DFT results

Formula & Symmetry & Theory & Reflectance at 450 nm [%] & Reflectance at 550 nm [%] & Reflectance at 633 nm [%] & Reflectance at 650 nm [%] \\
\hline
intermetallic TiNb$_{5}$Pt$_{2}$ & P-4m2 & r²SCAN & 64 & 67 & 66 & 66 \\